First-principles data

zinc-blende boron phosphide (No. 216); r2SCAN meta-GGA; mass per unit volume: 2.97 g/cm3; E_hull (compound itself excluded from the hull): -294 meV/atom; cohesive energy: 5.27 eV per atom [expt.: density 2.97 g/cm³ (cubic), cohesive energy 984 kJ/mol (heats of formation)]
NaCoIn5 (No. 123); r2SCAN meta-GGA; shear modulus G: 27.3 GPa; Young's modulus (Y): 69 GPa
LiSrInAs2 (No. 156); r2SCAN meta-GGA; mass per unit volume: 4.77 g/cm3; cohesive energy: 3.25 eV per atom; DOS at E_F: 0.003 per eV per atom
lithium metatitanate (No. 70); evGW0; calculated band gap: 5.7 eV
SnS4 (P1); r2SCAN+rVV10; atomic volume: 25 Å³ per atom
MgCdFe2S5 (No. 156); r2SCAN, by a search for non-collinear orders; net magnetic moment (non-collinear calculation): 0.00 μB per formula unit
MgTi2VPd2 (No. 123); r2SCAN meta-GGA; atomic volume: 16 Å³ per atom
K2PdSe2 (No. 71); r2SCAN+rVV10; total magnetic moment per atom: 0.0 μ_B/atom
ThOI (No. 129); r2SCAN+rVV10; maximum local moment m_max: 0.25 μ_B; saturation magnetisation μ_0M_s: 0.14 T; magnitude of the spin polarization at the Fermi level: 66 %; energy by which FM order is favored over the best competing order: 6 meV per magnetic atom
BaAu2SnS4 (No. 20); HSE06 hybrid DFT; calculated band gap: 1.5 eV
Cs3Cr3Sn2Bi6Sb (No. 6); r2SCAN meta-GGA; maximum local moment m_max: 3.25 μ_B; saturation magnetisation μ_0M_s: 0.00 T; magnitude of the spin polarization at the Fermi level: 0.0 %; energy by which FM order is favored over the best competing order: -292.5 meV per magnetic atom
Y2Mn3Ru (No. 166); r2SCAN meta-GGA; E_form: -0.2 eV per atom